First-principles data

Formula & Method & Magnetic moment per atom [μ_B/atom] \\
\hline
wolframite-type WFeO$_{4}$ & PBEsol & 0.67 \\